Computed values

* gaseous CoF4⁻, quintet, anion of: cobalt tetrafluoride: ωB97X-D3(BJ) zero-point energy 0.193 eV, lowest harmonic wavenumber 44 cm-1, highest harmonic wavenumber 635 cm-1
* the reaction CH3C(C)C(CC)CHCHCC* → CCCHCHCCC* + CH3CC* on Ru(0001): harmonic transition-state theory on r2SCAN+rVV10//rev-vdW-DF2 (remark: the same calculation in rev-vdW-DF2 missed its lab check on barriers) log10 of the forward rate constant in s⁻¹ (200 °C) 1.6, log10 of the forward rate constant in s⁻¹ (300 °C) 3.7, log10 of the forward rate constant in s⁻¹ (400 °C) 5.2, log10 of the backward rate constant in s⁻¹ (300 °C, per site at unit coverages) 1.1
* TiO2 in the rutile structure with Al on 2 of the Ti sites and 1 O site left vacant in 8 formula units, lowest arrangement found, (101) film strained 50% of the way to the lattice of SnO2, space group P1, the ideal rutile cell's axes: r2SCAN+rVV10 (remark: not checked against measurements) lattice constant a 4.618 Å, lattice constant b 4.641 Å, lattice constant c 2.937 Å, volume per formula unit 31.44 Å³, largest deviation of a cell angle from 90° 1.9 degrees
* bare RuAl(110), C atom (in C8H10O2Ru; bonded to 2 H, C and Ru; one of 2 alike) of reacted tricarbonyl(2,3-dimethylbutadiene)ruthenium (split into C8H10O2Ru (on Al and Ru) and CO (on Ru)), coverage 1.00 per nm²: r2SCAN+rVV10 (remark: other products may be lower) bond length C-H 1.08 Å, bond length C-C 1.41 Å, bond length C-Ru 2.20 Å, height above the adsorbate-free surface's top heavy atom 4.1 Å